Simulation summary

At the r²SCAN+rVV10 level, Sc-doped wurtzite AlN with Sc on 33.3% of cation sites ((0001) film, equibiaxial strain -3%, one SQS realization, cell contents Al₃₂Sc₁₆N₄₈) (remark: not checked against measurements) shows a static relative permittivity εr normal to c at constant strain of 9.19 and a static dielectric constant parallel to c at constant strain, ε∥^S of 11.16.

According to RPBE//rev-vdW-DF2, a (111)-oriented surface of Rh₂Si (space group Pnma, orthorhombic) (outer planes as cut: Rh/Rh/Rh/Rh at depths of 0.0/0.2/0.3/0.5 Å, axes: 5.5 × 3.9 × 7.4 Å) (remark: not checked against measurements) has a surface energy σ (at mid-range chemical potentials) of 2.08 J m-2.

According to r2SCAN, Mg-doped m-Hf₀.₅Zr₀.₅O₂ (P21/c), 9.38 cat% Mg, with 4.69% compensating O vacancies (fully relaxed Zr₁₅Hf₁₄Mg₃O₆₁ supercell, one special quasi-random structure) (remark: not checked against measurements) has a relative energy with respect to the ferroelectric Pca2_1 phase of -50.1 meV per formula unit.

At the LAK level, 1T-palladium ditelluride (r2SCAN lattice parameters and atomic positions) (remark: without dispersion, so weakly bound layers or chains may lie too far apart) shows an average Fermi velocity of 8.17 ×10⁵ m/s.

According to B2GP-PLYP-D3(BJ)//ωB97X-D3(BJ), the gas-phase ion-pair formation e⁻ + HfCl3(OEt) → HfCl3⁻ + OEt⁺ (rearranged) + e⁻ (remark: not checked against measurements) has a thermochemical threshold at 0 K of 10.45 eV.

According to r²SCAN+rVV10, a Br atom (in Br3Hf; bonded to Hf; one of 3 alike) of reacted HfBr4 (split into Br3ClHf (with Cl from the slab, with no bond to the surface) and Br (on Si)) on Si(100)-(2×1) with two Cl atoms per dimer, one at each end (0.85 nm⁻² coverage) (remark: other products may be lower) has a bond length d(Br-Hf) of 2.45 Å and a height above the topmost non-hydrogen atom of the adsorbate-free surface of 6.1 Å.

At the rev-vdW-DF2 level, the reaction Al(C2H5)Br* → AlBr* + C2H5* on Al-terminated Al3Ta(110) (remark: this method missed its lab check; the saddle has no imaginary mode on a rigid slab) shows a forward activation barrier from the adsorbed reactant of 0.85 eV.

According to transition-state theory on optB88-vdW//r²SCAN+rVV10, the reaction O-H* + Hf(OtBu)4 → O-Hf(OtBu)3* + tBuOH (Hf(OtBu)4 = tetrakis(tert-butoxo)hafnium) at a full inhibitor layer of butanethiol (bound by BuSH + OH* → C4H9S* + H2O; 3.3 per nm²), less one molecule per cell, on amorphous HfO₂ surface bearing 6.7 OH groups per nm² (1.19 nm² surface unit cell, gas-phase pressure of 10 Pa) (remark: not checked against measurements; an unconfirmed saddle; crowded by its periodic images; one patch of a glass that a learned potential made; the separated products may be too high; with estimated vibrations) has a log10(r_net / s⁻¹) per site at 150 °C, competing reactions neglected of 4.1, a log10(r_net / s⁻¹) per site at 250 °C, competing reactions neglected of 3.2 and a log10(r_net / s⁻¹) per site at 350 °C, competing reactions neglected of 1.7.

At the ωB97M(2)//PBE0-D3(BJ) level, the gas-phase reaction Hf(NHiPr)(NMe2)3 → HfH(NMe2)3 + HN=CMe2 (remark: not checked against measurements; the saddle lies below the separated products) shows an enthalpy of activation at 298 K (one step) of 145.8 kJ/mol.

According to rev-vdW-DF2, the reaction Rh(Me-amd)* → Rh* + Me-amd* on Rh(111) (Me-amd: N,N'-dimethylacetamidinate) (remark: this method missed its lab check; the saddle has no imaginary mode on a rigid slab) has a forward activation barrier from the adsorbed reactant of 0.12 eV.

According to r²SCAN+rVV10, the reaction HF(g) → HF(surface, split or whole) on reconstruction of the F-bearing fluorinated (1̄11) facet of m-ZrO₂, after HF adsorption (3.0 molecules nm⁻²) (in-plane supercell area: 1.33 nm2) (remark: not checked against measurements; a rebuilt layer, which a real surface needn't reach) has a mean energy of reaction for building up this coverage from zero of -0.97 eV and an avg. reaction energy, initial coverage 1.5 nm⁻², final coverage as stated of -0.83 eV.

At the PBE0-D3(BJ) level, the gas-phase reaction Ru(cod)(CO)3 → Ru(cod)(CO)2 + CO (cod: 1,5-cyclooctadiene) shows a Ru-C bond distance to the departing ligand in the reactant complex of 1.922 Å, a total WMBO to the leaving ligand of 0.82, a relaxed force constant of the breaking bond of 249 N/m, a Q_Bader(L), L = leaving ligand, reactant geometry of -0.20 e and a non-ZPE-corrected dissociation energy to fragments in their unrelaxed geometries of 190 kJ/mol.

At the r²SCAN ΔSCF level, the Zn–Si complex (ZnGa–SiGa) in InGaZnO₄ (IGZO) (space group P2/m, monoclinic) (Ga and Zn ordered in rows, charge 0, atom: O with 1 Si at 1.64 Å and 2 Zn at 2.03 to 2.13 Å, 1.6 Å from the defect) (remark: such values missed their lab check) shows an O 1s core-level shift relative to the same site in the perfect crystal of 0.26 eV, a ΔEB(O 1s) relative to the perfect-crystal O site average of 0.53 eV, an initial-state O 1s binding-energy shift with respect to the corresponding site in the pristine crystal of -0.08 eV and a screening contribution to the O 1s binding-energy shift with respect to the corresponding site in the pristine crystal of 0.34 eV.

At the LDA level, Mg-Sn co-doped wurtzite GaN with 25% Mg and 25% Sn on the cation sites (zero external stress, random alloy modelled by one Ga₂₄Mg₁₂Sn₁₂N₄₈ SQS, no domain walls) (remark: the same calculation in r2SCAN+rVV10 missed its lab check; the gap is narrow, which makes responses unsure) shows a piezoelectric charge coefficient (d33) of 6.4 pm/V, a piezoelectric charge coefficient (d31) of -3.0 pm/V, a piezoelectric charge coefficient (d15) of -5.4 pm/V and a thin-film piezoelectric coefficient d33,f along c, substrate-clamped of 4.42 pm/V.

At the B2GP-PLYP-D3(BJ)//ωB97X-D3(BJ) level, gaseous Pd(allyl)(OH) (name: (allyl)(hydroxo)palladium) (remark: not checked against measurements) shows a vertical IE of 8.72 eV, an adiabatic ionization energy (AIE) of 8.41 eV, an EA (vertical) of 0.36 eV, an EA_adiab of 0.78 eV and a VDE of the anion of 1.08 eV.

According to transition-state theory on r²SCAN+rVV10, the reaction HfCp(NMe2)3 → C11H22HfN3* + H* (by C-H scission; HfCp(NMe2)3 = (cyclopentadienyl)tris(dimethylamido)hafnium) at a full inhibitor layer of pivalic acid (bound by tBuCOOH → C5H9O2* + ½ H2; 3.8 per nm²) on clean (0001) facet of Ru (1.57 nm² surface unit cell, gas-phase pressure of 10 Pa) (remark: not checked against measurements; a product has no bond to the surface, and might desorb; assumes that the H is carried off; with estimated vibrations) has a log10(r_net / s⁻¹) per site at 150 °C, competing reactions neglected of -22.2, a log10(r_net / s⁻¹) per site at 250 °C, competing reactions neglected of -19.3 and a log10(r_net / s⁻¹) per site at 350 °C, competing reactions neglected of -17.3.

At the rev-vdW-DF2 level, an adlayer of atomic H on Si-terminated Mo3Si(110) (1.35 nm² cell) (remark: at best metastable in rev-vdW-DF2) shows an eΦ at an adsorbate coverage of 20.7 per nm² of 4.75 eV and a q_Bader per adsorbate (average, 20.7 nm⁻²) of -0.42 e.

According to r²SCAN+rVV10, Lu-doped m-HfO₂ (P21/c), 6.25 cat% Lu, with 1.56% compensating O vacancies (epitaxially strained to the (001) plane of the polar phase at 0% biaxial strain, in its own lowest-energy orientation, single Hf₃₀Lu₂O₆₃ SQS) has a density of 10.169 g/cm³ and an effective phonon frequency of the polar modes of 345 cm⁻¹.

At the HSE06 on r²SCAN+rVV10 geometries level, an α-In2Se3-type monolayer of In2Se3 in its polar form (the polar form is taken with its fourfold metal below and sixfold above, in an applied vertical field D/ε0, positive upward, atoms held fixed) (remark: not checked against measurements) shows an αzz/ε_0 (out-of-plane electronic polarizability per area, from the slope of potential step vs. field) of 8.34 Å.

According to r²SCAN-D4//ωB97X-D3(BJ), the product complex of the gas-phase protolysis CoCp(CO)2 + HCOOH → Co(HCOO)(CO)2 + CpH (singlet) (remark: not checked against measurements) has an enthalpy at 298 K with respect to the infinitely separated reactants of 41.6 kJ/mol.

According to TASK on r²SCAN geometries, InGaZnO4 (R3m) with Ge on 6.25% of the Zn sites (7.7×10²⁰ cm⁻³) (crystal with Ga and Zn in separate layers, periodic array of neutral dopants, at the undoped r2SCAN lattice, no spin-orbit coupling) (remark: the same calculation in HSE06 missed its lab check) has a calculated bandgap shift of the undoped host with the same number of added electrons and a uniform compensating background of -0.039 eV, a blue shift of the absorption edge of the undoped host at the same electron concentration in jellium of 1.337 eV, an optical effective mass for the same electron doping modelled by a uniform neutralising background instead of dopants of 0.503 m_0 and an unscreened Drude plasma energy with the dopants replaced by jellium at the same free-electron density of 2.05 eV.

At the HSE06 at r²SCAN's lattice level, the H–Si complex (Hᵢ–Si_C) in 4H-silicon carbide (space group P6₃mc, hexagonal) (4H, q = -1, Cs symmetry) shows a length of the shortest H–Si bond at the defect center of 1.565 Å.

According to PBEsol on r²SCAN geometries, Mo on Ti's site in RuTi (space group Pm-3m) (remark: not checked against measurements) has a solution energy of Mo relative to bulk Mo and bulk Ti of 1.96 eV.

According to r2SCAN, the S-substituted Σ5 (310)[001] STGB (Ni site) of CsCl-type NiAl (number of solute atoms per unit GB area = 3.86 nm⁻²) has a shortest S–Ni interatomic distance of 2.27 Å, a shortest S–Al interatomic distance of 2.35 Å and an additional expansion perpendicular to the boundary plane vs. the clean boundary of 0.22 Å.